First-principles data

hexagonal TaN (No. 189), argon hopping between interstitial positions, argon substitutes for and ejects a lattice nitrogen atom during migration, within the (001) plane, where diffusion is slowest by PBEsol + harmonic transition-state theory on rescaled r²SCAN geometries and vibrations (remark: not checked against measurements; the small cell strains the interstitial, raising its energy; the small cell strains the saddle, raising its energy; one saddle of the network is mostly a move of host atoms, with an assumed prefactor; a lower path may have been missed; most of the impurity would be trapped at vacancies, so a measured diffusivity would be lower) => log10 of the diffusivity in m²/s (100 °C) -53.7, log10 of the diffusivity in m²/s (400 °C) -32.2, log10 of the diffusivity in m²/s (800 °C) -22.2, activation energy of diffusion (Arrhenius slope at 400 °C) 3.58 eV, log10 of the diffusion prefactor D0 in m²/s (400 °C) -5.4
hexagonal Co (No. 194), fluorine hopping between interstitial positions, ferromagnetic phase by r²SCAN + harmonic transition-state theory on rescaled RPBE geometries and vibrations (remark: not checked against measurements; this functional tends to overestimate metals' moments; most of the impurity would be trapped at vacancies, so a measured diffusivity would be lower) => log10 of the diffusivity in m²/s (100 °C) -12.1, log10 of the diffusivity in m²/s (400 °C) -9.7, log10 of the diffusivity in m²/s (800 °C) -8.6, activation energy of diffusion (Arrhenius slope at 400 °C) 0.40 eV, log10 of the diffusion prefactor D0 in m²/s (400 °C) -6.7
orthorhombic Ni₂Si (No. 62), bromine hopping between interstitial positions, kick-out configuration with Br in place of Si at the energy minimum, transport along the fastest axis [001] by RPBE + harmonic transition-state theory on rescaled r²SCAN geometries and vibrations (remark: not checked against measurements; the whole cell distorts with the interstitial, so it may depend much on the cell's size; the small cell strains the interstitial, raising its energy; the small cell strains the saddle, raising its energy; the whole cell distorts at a saddle, so it may depend much on the cell's size; one saddle of the network is mostly a move of host atoms, with an assumed prefactor; an unconverged hop may be higher; a lower path may have been missed; most of the impurity would be trapped at vacancies, so a measured diffusivity would be lower) => log10 of the diffusivity in m²/s (100 °C) -17.7, log10 of the diffusivity in m²/s (400 °C) -13.0, log10 of the diffusivity in m²/s (800 °C) -10.8, activation energy of diffusion (Arrhenius slope at 400 °C) 0.78 eV, log10 of the diffusion prefactor D0 in m²/s (400 °C) -7.1
tetragonal NbAl₃ (No. 139), nitrogen hopping between interstitial positions, in the (001) plane, along the fastest axis by PBEsol + harmonic transition-state theory on rescaled r²SCAN geometries and vibrations (remark: not checked against measurements) => log10 of the diffusivity in m²/s (100 °C) -23.8, log10 of the diffusivity in m²/s (400 °C) -15.8, log10 of the diffusivity in m²/s (800 °C) -12.0, activation energy of diffusion (Arrhenius slope at 400 °C) 1.34 eV, log10 of the diffusion prefactor D0 in m²/s (400 °C) -5.7